Q: What does DFT-HSE06 give for the (112̄0) surface plane of RuCo₂Ni₂Al₅ [Cm] (6.1 Å film)?
A: The net magnetic moment is 0.3 μB/atom.

Task: estimate the DFT-r2SCAN result for the (110) surface of TaWN2 [Cmc21] (4.1 Å film).
Answer: surface energy 2.6 J/m2

Task: estimate the DFT-r2SCAN result for the (112̄0) surface plane of Cd₂Zn₃S₂Se₃ [R3m] (4.0 Å film).
Answer: surface energy 0.3 J/m2

Q: What does PET-MAD-S 1.6+D3(BJ) (machine-learned potential) give for In2Ga3As4Sb [I-4m2]?
A: The shear modulus (Hill average) is 30.69 GPa, the Young's modulus (Hill average) is 78.38 GPa, the elastic constant C11 is 105.0 GPa, the elastic constant C12 is 25.88 GPa, the elastic constant C13 is 43.83 GPa and the elastic constant C33 is 89.73 GPa.

Task: estimate the DFT-HSE06 result for the (101̄1) surface plane of Co₂Cu₂Al [R3̄m] (4.4 Å film) (remark: doubtful: it includes the strain energy of another functional's geometry).
Answer: surface energy 0.4 J/m2

Task: estimate the DFT-r2SCAN result for Y₃BiC₆N₁₂ [R3].
Answer: hole mass (harmonic mean over directions) 3.444 m_e and energy of mixing from Y2C3N6 and Bi2C3N6 in the R-3c structure -0.578 meV/atom

Task: estimate the mBEEF result for Zn substituting for Mn in MnAl12 [Im-3] (1 in 4).
Answer: density of states within about 0.4 eV of the Fermi level 0.330 states/eV per atom

Q: What does DFT-r2SCAN give for the (001) surface plane of ZrIrGa₂ [Cmcm] (12.8 Å film) (remark: doubtful)?
A: The density of states within about 0.2 eV of the Fermi level is 0.276 states/eV per atom.

Q: What does DFT-r2SCAN give for a substitutional Ge impurity at the Si site (site 3 of 7) in MoSi₇C₈ [P3m1] (14.3% Ge)?
A: The density of states within about 0.4 eV of the Fermi level is 0.113 states/eV per atom.

Task: estimate the DFT-PBEsol result for CuAl2-type CuIn₂ [I4/mcm].
Answer: density of states within about 0.4 eV of the Fermi level 0.341 states/eV per atom

Task: estimate the DFT-PBEsol result for Ti3NSe [Cmcm].
Answer: lowest optical phonon at the zone centre (negative if imaginary) 118.0 cm⁻¹

Q: What does r²SCAN+rVV10 give for the (010) surface plane of La₂PtSn₂ [C2/m] (7.0 Å film)?
A: The work function is 3.6 eV.